Computed values

| Formula | Symmetry | Method | Result | experimental value |
|---|---|---|---|---|
| CuInSeS | I212121 | r2SCAN | mass per unit volume 5.26 g/cm³; energy relative to the most stable decomposition products 5 meV per atom; atomization energy per atom 3.54 eV per atom | - |
| PdNiW | Pmmn | r2SCAN | mass per unit volume 14.26 g/cm³; energy relative to the most stable decomposition products 64 meV per atom; atomization energy per atom 5.58 eV per atom; density of states at the Fermi energy 0.55 per eV per atom | - |
| Ta48Ge15Sb | P1 | PBEsol | mass per unit volume 15.03 g/cm³; energy relative to the most stable decomposition products 13 meV per atom; density of states at the Fermi energy 0.54 per eV per atom | - |
| Ti7N8 | P-43m | r2SCAN | mass per unit volume 4.95 g/cm³; energy relative to the most stable decomposition products 50 meV per atom; atomization energy per atom 6.55 eV per atom; density of states at the Fermi energy 0.25 per eV per atom | - |
| TiNaS4 | C2/c | r2SCAN | mass per unit volume 2.26 g/cm³; energy relative to the most stable decomposition products 117 meV per atom; atomization energy per atom 3.94 eV per atom | - |
| Cu4Ni15Fe | P21/m | r2SCAN | mass per unit volume 9.19 g/cm³; energy relative to the most stable decomposition products 44 meV per atom; atomization energy per atom 4.49 eV per atom; density of states at the Fermi energy 0.95 per eV per atom | - |
| Fe7N2 | C2221 | r2SCAN | mass per unit volume 7.28 g/cm³; atomization energy per atom 4.69 eV per atom; density of states at the Fermi energy 0.495 per eV per atom | - |
| AlNi6Nb | P63/mmc | r2SCAN | mass per unit volume 8.51 g/cm³; energy relative to the most stable decomposition products 61 meV per atom; atomization energy per atom 5.05 eV per atom; density of states at the Fermi energy 0.16 per eV per atom | - |
| MgLaB5O10 | P21/c | r2SCAN | mass per unit volume 3.94 g/cm³; energy relative to the most stable decomposition products -17 meV per atom; atomization energy per atom 6.74 eV per atom | - |
| MgGd3HO5 | Cmc21 | r2SCAN | mass per unit volume 6.73 g/cm³; energy relative to the most stable decomposition products 96 meV per atom; atomization energy per atom 6.11 eV per atom | - |
| Co4Mn2Y3 | I41/amd | r2SCAN | mass per unit volume 6.87 g/cm³; energy relative to the most stable decomposition products 66 meV per atom; atomization energy per atom 4.28 eV per atom; density of states at the Fermi energy 0.52 per eV per atom | - |
| In5LiSe8 | P-42m | r2SCAN+rVV10 | mass per unit volume 5.14 g/cm³; energy relative to the most stable decomposition products 11 meV per atom; atomization energy per atom 3.37 eV per atom | - |
| Al2CO | Pna21 | r2SCAN | mass per unit volume 3.06 g/cm³; energy relative to the most stable decomposition products 79 meV per atom | Al2CO (wurtzite type, P63mc): density = 3.09 g/cm³ (X-ray density, x-ray diffraction) |
| GaInTe2 | Pnma | r2SCAN+rVV10 | mass per unit volume 5.54 g/cm³; atomization energy per atom 3.09 eV per atom | - |
| Sn11Mg4Te16 | P4/mmm | r2SCAN+rVV10 | mass per unit volume 6.01 g/cm³; atomization energy per atom 3.18 eV per atom; density of states at the Fermi energy 0.289 per eV per atom | - |
| Heusler SnNbCo2 | - | r2SCAN | mass per unit volume 9.36 g/cm³; energy relative to the most stable decomposition products 95 meV per atom; atomization energy per atom 4.92 eV per atom; density of states at the Fermi energy 0.35 per eV per atom | density = 9.43 g/cm³ (AlCu2Mn type, X-ray density) |
| Al6GaSb7 | P63 | r2SCAN+rVV10 | mass per unit volume 4.42 g/cm³; atomization energy per atom 3.44 eV per atom | - |
| Mo3InO6 | P6322 | r2SCAN | mass per unit volume 5.56 g/cm³; energy relative to the most stable decomposition products 131 meV per atom; atomization energy per atom 5.40 eV per atom; density of states at the Fermi energy 0.39 per eV per atom | - |
| ZrHfO4 | P-1 | r2SCAN | mass per unit volume 7.94 g/cm³; energy relative to the most stable decomposition products 1 meV per atom; atomization energy per atom 7.68 eV per atom | - |
| Y8Rh5O8(OH)4Se4S4 | P2/m | r2SCAN+D4 | mass per unit volume 5.79 g/cm³; energy relative to the most stable decomposition products 81 meV per atom; density of states at the Fermi energy 0.09 per eV per atom | - |
| Ni4Fe3Sb4 | P-43m | r2SCAN | mass per unit volume 7.58 g/cm³; energy relative to the most stable decomposition products 120 meV per atom; atomization energy per atom 3.96 eV per atom; density of states at the Fermi energy 0.30 per eV per atom | - |
| Pd3Te2 | Cmcm | r2SCAN | mass per unit volume 9.62 g/cm³; energy relative to the most stable decomposition products 63 meV per atom; atomization energy per atom 3.70 eV per atom; density of states at the Fermi energy 0.52 per eV per atom | density = 9.87 g/cm³ (Rh3Te2 type, X-ray density, X-ray diffraction) |
| Tc3N | P6322 | r2SCAN | mass per unit volume 10.44 g/cm³; energy relative to the most stable decomposition products 216 meV per atom; atomization energy per atom 5.87 eV per atom; density of states at the Fermi energy 0.86 per eV per atom | - |
| ZrCuGe | I4/mmm | r2SCAN | mass per unit volume 7.71 g/cm³; energy relative to the most stable decomposition products -44 meV per atom; atomization energy per atom 5.13 eV per atom; density of states at the Fermi energy 0.27 per eV per atom | - |